a Pnna BiTaO4 (010)/Fd-3m Si (110) junction was studied in r2SCAN+rVV10 with HSE06 band edges, where its valence band offset (BiTaO4 relative to Si) equals -2.96 eV and its conduction band offset (BiTaO4 relative to Si) equals 0.140 eV. Within r2SCAN+rVV10 with HSE06 band edges, a Fm-3m CeO2 (111)/Pmn2_1 Cu2HgSiSe4 (010) junction is found to have a valence band offset (CeO2 relative to Cu2HgSiSe4) of -1.95 eV and a conduction band offset (CeO2 relative to Cu2HgSiSe4) of 0.485 eV. Within r2SCAN+rVV10 with HSE06 band edges, a P6_3/mmc BN (0001)/P4/nmm PrOI (001) junction (remark: 4f levels left out) is found to have a valence band offset (BN relative to PrOI) of -0.208 eV and a conduction band offset (BN relative to PrOI) of 0.989 eV. Within r2SCAN+rVV10 with HSE06 band edges, a P4/nmm BaHCl (001)/R3m GeTe (11-20) junction is found to have a valence band offset (BaHCl relative to GeTe) of -1.47 eV and a conduction band offset (BaHCl relative to GeTe) of 2.26 eV.